Calculated properties

crystal, system, method, result
gaseous Pt(PF3)2⁻, "doublet, anion of: bis(trifluorophosphine)platinum", ωB97X-D3(BJ), Hirshfeld partial charge on platinum -0.35 e; Hirshfeld charge on each trifluorophosphine ligand -0.33 e; Hirshfeld spin density on Pt 0.48; Hirshfeld spin population on each trifluorophosphine ligand 0.26
gaseous Pt(CO)3⁻, "doublet, anion of: tricarbonylplatinum", ωB97X-D3(BJ), Hirshfeld partial charge on platinum -0.06 e; Hirshfeld partial charge on each coordinated CO -0.32 e; Hirshfeld spin density on Pt 0.20; Hirshfeld spin population on each CO ligand 0.27
gaseous PtCp(OH)⁻, "doublet, rearranged, anion of: (cyclopentadienyl)(hydroxo)platinum", ωB97X-D3(BJ), Hirshfeld partial charge on platinum 0.01 e; Hirshfeld spin density on Pt 0.55